Computed values

With vdW-DF3-opt2, we obtain for orthorhombic CsCdInS₃ (Cmcm) a ρ of 4.65 g/cm3 and an energy above the convex hull of competing phases of 92 meV/atom.
Calculations on rhombohedral ZnGa₂N₂ (R3̄m) with r²SCAN yield a ρ of 6.61 g/cm3 and an atomization energy per atom of 3.51 eV/atom.